Computed values

Pb$_2$SnCd$_2$S$_5$ [R3m]; PET-MAD-S 1.6 (machine-learned potential); elastic modulus C$_{44}$: 29.27 GPa; Voigt-Reuss-Hill Poisson ratio ν$_{VRH}$: 0.334; polycrystalline longitudinal elastic wave velocity v$_l$: 3.833 km/s; shear sound speed (polycrystalline): 1.915 km/s; elastic-constant Debye temperature T$_D$: 223.2 K
GaS [R-3m], +2.4% biaxial strain in the (0001) plane, other dimensions held; LDA; average electron effective mass: 0.17 m_0